First-principles data

h-boron nitride (No. 194), Be–Be complex (BeB–BeB), at the measured lattice, charge +1, spin 3/2, about C1 symmetry, nucleus: N with 2 B at 1.42 to 1.44 Å and 1 Be at 1.57 Å, 2.75 Å from the atom with the most spin by DD-PBE0 on HSE06 geometries → isotropic ¹⁴N hyperfine coupling a 3.58 MHz, axial ¹⁴N hyperfine coupling b (A∥ = a + 2b) 5.74 MHz, quadrupole coupling eQVzz/h of ¹⁴N 3.63 MHz, net spin on the atom (in its Voronoi cell) 0.347 electrons
w-aluminum nitride, Ru dopant on an Al site (RuAl), charge +2, spin 1/2, about Cs symmetry, nucleus: N with 1 Ru at 1.86 Å and 3 Al at 1.96 to 2.01 Å, 1.86 Å from the atom with the most spin by PBEsol on HSE06 geometries → isotropic ¹⁴N hyperfine coupling a 0.12 MHz, axial ¹⁴N hyperfine coupling b (A∥ = a + 2b) 5.47 MHz, quadrupole coupling eQVzz/h of ¹⁴N 1.57 MHz, net spin on the atom (in its Voronoi cell) 0.099 electrons
wurtzite GaN (P63mc), Be on Ga's site next to Mn on Ga's site, charge -1, spin 2, about Cs symmetry, nucleus: N with 1 Be at 1.83 Å, 1 Mn at 1.92 Å and 2 Ga at 1.97 Å, 1.92 Å from the atom with the most spin by HSE06 → isotropic ¹⁴N hyperfine coupling a -3.31 MHz, axial ¹⁴N hyperfine coupling b (A∥ = a + 2b) -2.20 MHz, net spin on the atom (in its Voronoi cell) -0.102 electrons, net s spin on the atom (in its PAW sphere) -0.007 electrons, net p spin on the atom (in its PAW sphere) -0.090 electrons